Calculated properties

Sr2SeBr2 (R-3m) was studied in rVV10, where its harmonic mean of the directional hole effective masses equals 0.811 m_0, its G_VRH equals 11.50 GPa, its VRH-averaged elastic modulus E equals 29.43 GPa, its c11 equals 49.10 GPa and its c12 equals 14.50 GPa.